Simulation summary

Cs2RbMg3H9 in #166 | r2SCAN+SOC | average electron effective mass: 0.40 m_e
Pb2ScNbO6 in P4/mmm | PBEsol+U (remark: doubtful) | average electron effective mass: 0.43 m_e